Simulation summary

K2LiAlH6 [R-3m], holes / r2SCAN + SOC / thermopower at 300 K for a doping level of 1e+18 cm⁻³ 576 μV K⁻¹ / thermopower at 300 K for a doping level of 1e+19 cm⁻³ 379 μV K⁻¹ / thermopower at 300 K for a doping level of 1e+20 cm⁻³ 191 μV K⁻¹ / thermopower at 300 K for a doping level of 1e+21 cm⁻³ 63 μV K⁻¹